DFT results

Al4PAsSb2 (space group Pm) by PET-OMat-S (machine-learned potential) => shear modulus (Hill average) 35.16 GPa, Young's modulus (Hill average) 88.05 GPa, Poisson's ratio (Hill average) 0.252, Vickers hardness (empirical estimate) 5.309 GPa, longitudinal speed of sound in a polycrystal 5.376 km/s, transverse speed of sound in a polycrystal 3.094 km/s
BaSr2O3 (space group P-3m1, #164) by PBEsol => shear modulus (Hill average) 50.35 GPa, Young's modulus (Hill average) 126.7 GPa, elastic constant C11 150.3 GPa, elastic constant C12 52.05 GPa, elastic constant C13 56.77 GPa